DFT results

[PBEsol on HSE06 geometries] 3C-gallium monophosphide, Mn_Ga, charge 0, spin 2, about C3v symmetry: net spin on all the Ga atoms = 0.17 electrons, net spin on all the Mn atoms = 3.95 electrons, net spin on all the P atoms = -0.13 electrons
[r2SCAN on HSE06 geometries] wurtzite gallium mononitride (P6_3mc), nearest-neighbor S_N–v_Ga pair, charge +1, spin 3/2, about C3v symmetry (remark: the ground state is unsure): net spin on all the Ga atoms = -0.02 electrons, net spin on all the N atoms = 2.90 electrons, net spin on all the S atoms = 0.12 electrons